Computed values

| Compound | Case | Theory | Shortest distance from the molecule's O to the surface's Mo [Å] | Height of the precursor's Mo above the undisturbed layer's top heavy atom [Å] | Net Bader charge of the adsorbed molecule [e] |
|---|---|---|---|---|---|
| clean molybdenum (110) surface | bis(acetylacetonato)dioxomolybdenum adsorbed on a full inhibitor layer of acetic acid (bound by AcOH → C2H3O* + O* + ½ H2; 3.9 per nm²), less one molecule per cell,, 1.54 nm² supercell | r2SCAN+rVV10 | 2.05 | -0.3 | -1.10 |